Computed values

Within HSE06@PBE, the (100) face of matlockite-type BaFCl (space group P4/nmm, tetragonal) (slab thickness = 4.4 Å) is found to have an electron affinity of 1.6 eV.

A sheet of SnGeSeTe (space group Pmc21) (3 layers) was studied in rVV10 (remark: doubtful), where its electron affinity equals 3.7 eV.

The (10-10) face of GaInS3 (space group R32, rhombohedral) (slab thickness = 7.4 Å) was studied in HSE06@PBE, where its electron affinity equals 4.8 eV.

Within DFT (PBE), the (100) face of orthorhombic ScGdO3 (slab thickness = 11.5 Å) is found to have an electron affinity of 2.8 eV.